Simulation summary

- SrCa<sub>2</sub>Ga(110) slab in #123, 10.6-Å-thick slab: r²SCAN density of electronic states g(E) within roughly 0.2 eV on either side of the Fermi level 0.874 states/eV per atom
- VNi<sub>2</sub>Al(110) slab in #225, 4.1-Å-thick slab: mBEEF density of electronic states g(E) within roughly 0.2 eV on either side of the Fermi level 0.826 states/eV per atom
- MoRu<sub>2</sub>Ni, (100)-oriented film, ~8 Å thick ({11-20} of the parent hexagonal lattice), outermost Ni replaced by Co: PBEsol density of electronic states g(E) within roughly 0.2 eV on either side of the Fermi level 1.205 states/eV per atom, spin polarisation in the vicinity of the Fermi level -7.53 %, largest local magnetic moment (spin contribution) 1.428 Bohr magnetons
- PdAu<sub>2</sub>In(100) slab in #119, 10.3-Å-thick slab: OFR2 (remark: doubtful) density of electronic states g(E) within roughly 0.2 eV on either side of the Fermi level 0.459 states/eV per atom
- W<sub>2</sub>NiB<sub>2</sub> in #71: PBEsol density of electronic states g(E) within roughly 0.2 eV on either side of the Fermi level 0.304 states/eV per atom
- Mg4Zn3 in P63/m, (0001) surface, 11.5 Å film: r2SCAN+D3(BJ)-ATM density of electronic states g(E) within roughly 0.2 eV on either side of the Fermi level 0.382 states/eV per atom
- NiAl<sub>5</sub>(11-20) slab in #164, 7.0-Å-thick slab: PBEsol (remark: doubtful) density of electronic states g(E) within roughly 0.2 eV on either side of the Fermi level 0.422 states/eV per atom
- CaCo<sub>2</sub>P<sub>2</sub>, (100)-oriented film, ~8 Å thick, indexed on the ordered crystal's axes: LDA density of electronic states g(E) within roughly 0.2 eV on either side of the Fermi level 0.805 states/eV per atom